DFT results

1. Na2SnBi (space group #123), element: Bi: r2SCAN meta-GGA mean screening shift of the Bi 4f7/2 core level -0.30 eV